DFT results

orthorhombic PrTh3Al8 (#59) by r2SCAN -> formation energy from the elements -0.48 eV atom⁻¹
tetragonal WTeF4 (#107) by r²SCAN+rVV10 -> formation energy from the elements -2.13 eV atom⁻¹
monoclinic W7ReSi4 (#5) by r2SCAN -> formation energy from the elements -0.16 eV atom⁻¹
triclinic LiLa7Ta7IO32 (#1) by r²SCANh -> formation energy from the elements -3.18 eV atom⁻¹